Simulation summary

## Sn6Zn5MoMg4As16 (P-4)
r²SCAN+rVV10 results
enthalpy of formation: -0.24 eV/atom

## HfCs2Te3 (P21/c)
r²SCAN+rVV10 results
enthalpy of formation: -1.23 eV/atom

## Cr2Ti3Si3 (P63/mcm)
r2SCAN meta-GGA results
enthalpy of formation: -0.62 eV/atom

## TiSr4O6 (R-3c)
r2SCAN meta-GGA results
enthalpy of formation: -3.15 eV/atom

## SnAl2In6ZnN10 (P1)
r2SCAN meta-GGA results
enthalpy of formation: -0.38 eV/atom

## ZnCuSr2 (P63/mmc)
r²SCAN+rVV10 results
enthalpy of formation: -0.13 eV/atom

## Ni7Mo3Nb2P11S2 (P3m1)
r2SCAN meta-GGA results
enthalpy of formation: -0.68 eV/atom

## Pt2CsTe3 (Pmmn)
r²SCAN+rVV10 results
enthalpy of formation: -0.54 eV/atom

## ZnMg2O3 (Immm)
HSE06 hybrid DFT results
enthalpy of formation: -2.34 eV/atom

## hexagonal triberyllium dinitride
r2SCAN meta-GGA results
enthalpy of formation: -1.19 eV/atom
measured: formation enthalpy -571.1 kJ/mol, or -1.184 eV/atom (hexagonal, 298.15 K)

## magnesium dodecaboride (Fm-3m)
r²SCAN+rVV10 results
enthalpy of formation: -0.01 eV/atom
measured: MgB12 (phase not stated): formation enthalpy -221.8 kJ/mol (298 K)

## Ni2Co2Re (C2/m)
r2SCAN meta-GGA results
enthalpy of formation: 0.07 eV/atom

## Ti24O49 (Amm2)
r2SCAN meta-GGA results
enthalpy of formation: -3.24 eV/atom

## Ga5ZnNiCo (Pmn21)
r²SCAN+rVV10 results
enthalpy of formation: -0.21 eV/atom

## Fe10Mo2Nd (Immm)
r2SCAN meta-GGA results
enthalpy of formation: 0.10 eV/atom

## CuCd3InS5 (P1)
r2SCAN meta-GGA results
enthalpy of formation: -0.73 eV/atom